First-principles data

Crystal  Symmetry  Functional  Bulk modulus B_0 [GPa]
orthorhombic OsSeTe  Pmn2_1  PET-MAD-S 1.6 (machine-learned potential)  127
hexagonal ZnCo6P4  P-6m2  PET-OMat-S (machine-learned potential)  201